First-principles data

## Ta-doped InGaZnO4 (R3m, 6.25% of Zn sites, 7.7×10²⁰ cm⁻³), crystal with Ga and Zn in separate layers, periodic array of neutral dopants, at the undoped r2SCAN lattice, site symmetry m, no spin-orbit coupling
TASK on r²SCAN geometries results
remark: not checked against measurements
number of free electrons per dopant: 3

## AlSb (space group F-43m) doped with Te to 1.1×10²¹ cm⁻³ (6.25% substitution of Sb), periodic array of neutral dopants, at the undoped r2SCAN+rVV10 lattice, no spin-orbit coupling
LAK on r²SCAN geometries results
remark: not checked against measurements
number of free electrons per dopant: 1